Simulation summary

## Bi2La3Ni2O4 (space group I4/mmm)
r²SCAN+rVV10 results
E_form: -2.27 eV atom⁻¹

## B3CHgK2N2 (space group C2)
r²SCAN+rVV10 results
net magnetization: 0.00 μ_B/atom

## Hf11O24Pd (space group P1)
r2SCAN results
D_calc: 9.84 g/cm³
energy relative to competing phases: 26 meV per atom
cohesive energy per atom: 7.45 eV atom⁻¹

## La2O3Y (space group P-3m1)
r²SCAN+rVV10 results
cell volume per atom: 15.8 Å3/atom

## (0001)-oriented Bi3C4Ga2Ti8 surface (space group R3m), slab: large
r2SCAN results
E_ad of Cl using r²SCAN: -1.22 eV
adsorption energy of OH calculated with the r²SCAN functional: -2.10 eV
difference in adsorption energy (Cl minus OH) at the r2SCAN level: 0.88 eV

## CSnZr2 MAX phase
r2SCAN results
bulk modulus: 137 GPa

## Pb3SSe5Sn3 (space group Cm)
vdW-DF3-opt2 results
exfoliation energy normalised by in-plane area: 31.1 meV/Å^2

## C13Sc3V15 (space group P2/m)
r2SCAN results
E_form: -0.56 eV atom⁻¹